K6Ta3Nb3O12(BO3)4 (space group Pm), (001) surface by r²SCAN => E<sub>surf</sub> 0.81 J m-2
NaMgSb (space group P4/nmm), temperature: 900, bands: hse06, carriers: holes, doping: 19 by AMSET without the carriers' screening of phonons (r2SCAN's bands fitted to HSE06's, with spin-orbit coupling) => p-type carrier mobility at 900 K computed with AMSET 6 cm²/Vs, AMSET hole mobility along the second-best axis at 900 K 9 cm²/Vs, polar optical phonon (POP) fraction of intrinsic hole scattering at 900 K 93 %, 1/τ<sub>POP</sub> (holes, pure crystal, 900 K) 353.2 per ps, AMSET carrier mobility at a p-type doping level of 10¹⁹ cm⁻³ and T = 900 K 6 cm²/Vs, electrical conductivity σ computed with AMSET for 10¹⁹ cm⁻³ hole doping at 900 K 10 S/cm
Mg<sub>2</sub>C<sub>3</sub> (magnesium sesquicarbide) (space group Pnnm) by r2SCAN+rVV10 => mean atomic volume 12.4 Å³ per atom
Ba2 O6 W1 (space group P2<sub>1</sub>/c) by r2SCAN+rVV10 => mean atomic volume 17.8 Å³ per atom
Bi1 Fe1 O6 Sr1 Ti1(10-14) slab (space group R3) by r2SCAN+U => E<sub>surf</sub> 1.15 J m-2
Ge1 Re1 Ti1 (space group P-62m) by r²SCAN => density 11.33 g cm⁻³, ΔE vs. competing phases -62 meV/atom, atomization energy per atom 5.89 eV/atom, electronic DOS g(E<sub>F</sub>) 0.21 per eV per atom
As1 Ni1 Sc1 (space group F-43m) by HSE => calculated lowest direct bandgap 1.63 eV, density 6.12 g cm⁻³, ΔE vs. competing phases 12 meV/atom
B4 Mn1 Nb1 (space group P6/mmm) by r²SCAN => enthalpy of formation -0.54 eV/atom
Na1 O6 Pb2 Re1 (space group Pa-3) by r2SCAN with the gap of HSE06, with independent particles => extinction coefficient κ of the film at a wavelength of 193 nm 1.05, film refractive index at 193 nm 1.84
CuTiF<sub>6</sub> (copper(II) hexafluorotitanate) (space group P-1) by r2SCAN+U => enthalpy of formation -2.97 eV/atom
B4 Cr2 Si1 Ti1(111) slab (space group Pmmm) by r²SCAN => E<sub>surf</sub> 2.31 J m-2
Al1 Cu2 Tb1 (space group Fm-3m) by r²SCAN => shear modulus of elasticity 31 GPa, E 85 GPa
Al5 Ti1(10-10) slab (space group P6<sub>3</sub>22) by r²SCAN => vacuum work function 4.15 eV
Ac1 Fe1 O3 (space group Imma) by HSE => calculated lowest direct bandgap 3.75 eV
Na2 Nb2 O8 Sr1 Ta2 (space group Amm2) by HSE => calculated lowest direct bandgap 2.45 eV, density 7.47 g cm⁻³, ΔE vs. competing phases 84 meV/atom
Ga1 Ge1 Ru2 (space group Fm-3m) by r2SCAN+rVV10 => mean atomic volume 13.4 Å³ per atom
CdSn4Te5 (space group P3m1) by r2SCAN+rVV10 => density 6.16 g cm⁻³, ΔE vs. competing phases 21 meV/atom, atomization energy per atom 3.05 eV/atom
Cu2 O4 Pb1 (space group I4<sub>1</sub>/a), temperature: 300, grain: 50 by Boltzmann equation in PET-OMat, on a structure that the potential relaxed and DFT didn't => mean phonon thermal conductivity κ<sub>ph</sub> at 300 K from the Peierls-Boltzmann equation with a learned interatomic potential 3.22 W m⁻¹ K⁻¹, lattice thermal conductivity along the most conductive direction at 300 K from the Boltzmann transport equation with a machine-learned potential 3.70 W m⁻¹ K⁻¹, smallest principal value of the MLIP-based BTE lattice thermal conductivity tensor at 300 K 2.99 W m⁻¹ K⁻¹, anisotropy factor κ<sub>lat</sub>(max)/κ<sub>lat</sub>(min) at T = 300 K from the BTE with MLIP force constants 1.24, direction-averaged LTC in the isotopically pure limit at 300 K (MLP-based phonon BTE) 3.24 W m⁻¹ K⁻¹, mean frequency-normalised phonon linewidth at 300 K from MLIP-based Boltzmann transport 2.26 %
MnF<sub>3</sub> (manganese(III) fluoride) (space group R-3c) by HSE => calculated electronic band gap 1.08 eV
Ba1 Te4 Y3 (space group P6<sub>3</sub>mc) by r2SCAN+rVV10 => enthalpy of formation -1.68 eV/atom
F12 S2 Si1(0001) slab (space group R-3) by r2SCAN+rVV10 => E<sub>surf</sub> 0.08 J m-2
Fe1 Mn2 V1(111) slab (space group Fm-3m) by r²SCAN => E<sub>surf</sub> 2.28 J m-2
AcPb3 (space group R-3m) by Eliashberg theory (on r2SCAN's linear response, with PBEsol's spin-orbit correction) => Sommerfeld constant from r2SCAN with any spin-orbit coupling correction included 13.39 mJ/(mol K²), anisotropic Eliashberg T<sub>c</sub> (r2SCAN, with any spin-orbit correction) 4.6 K, electron-phonon coupling parameter λ<sub>el</sub>-ph 1.18, isotropic Eliashberg T<sub>c</sub> 4.6 K, relative spread of the superconducting gap over the Fermi surface (r2SCAN, with any SOC correction) 11 %, intrinsic London penetration depth from r²SCAN, with any correction for spin-orbit coupling 98 nm
B2 Mg1 Se4 (space group I-4) by DD-r2SCANH with spin-orbit coupling => DD-r²SCANH E<sub>g</sub>(min. direct) − E<sub>g</sub>(fundamental) 0.00 eV
Ge1 I2 Y2 (space group R-3m) by HSE => calculated electronic band gap 0.59 eV
ReO2 (space group P42/mnm) by r2SCAN, from the optical spectrum => free-carrier plasma energy 5.34 eV
AgHg2AlTe4 (space group I-4), temperature: 300, bands: hse06, carriers: electrons, doping: 19 by AMSET without the carriers' screening of phonons (r2SCAN's bands fitted to HSE06's, with spin-orbit coupling) => n-type carrier mobility at 300 K computed with AMSET 762 cm²/Vs, electron mobility μ<sub>e</sub> at 300 K along the second-highest-mobility axis (AMSET) 772 cm²/Vs, fraction of electron scattering due to polar phonons in the pure crystal at 300 K 98 %, electron POP scattering rate at 300 K (undoped crystal) 29.0 per ps, AMSET-calculated mobility at 300 K for an electron concentration of 10¹⁹ cm⁻³ 406 cm²/Vs, electrical conductivity at an electron concentration of 10¹⁹ cm⁻³ and 300 K (AMSET) 650 S/cm
Co1 Fe2 Rh1 (space group Fm-3m) by r²SCAN => density 9.08 g cm⁻³, ΔE vs. competing phases 33 meV/atom, atomization energy per atom 5.06 eV/atom, electronic DOS g(E<sub>F</sub>) 0.62 per eV per atom
scheelite lutetium orthovanadate by r²SCAN => r2SCAN-BTE phonon thermal conductivity at 300 K, maximised over all directions 6.74 W m⁻¹ K⁻¹
Se1 Te1 (space group P3<sub>2</sub>21) by evGW0 => calculated electronic band gap 1.22 eV [measured: Se0.5Te0.5 (alloy, P3121): optical gap 0.75 eV (approximate, nominal composition, optical absorption)]
LiHg2InS4 (space group I-42m), bands: hse06, direction: fastest, kelvin: 300, field: 100, length: 50 by ensemble Monte Carlo (on r2SCAN's valleys corrected by HSE06) => electron v<sub>d</sub>,max 1.74 10⁷ cm/s, E-field to attain 90% of max. electron velocity 55 kV/cm, electron peak-velocity field 71 kV/cm, electron velocity roll-off from the peak field E<sub>p</sub> to 2E_p 28 %, electron drift velocity under an applied field of 100 kV/cm 1.53 10⁷ cm/s, electron ⟨E⟩ at 100 kV/cm 0.782 eV
Sc4 Se8 Y3 (space group R-3m) by r²SCAN => spectral width of the transparent region above the lowest plasmon frequency 0.00 eV, bandwidth of hyperbolic dispersion 0.00 eV, chroma C* 29, color coordinate L* 38, red–green coordinate a* 27, yellowness (b*) -10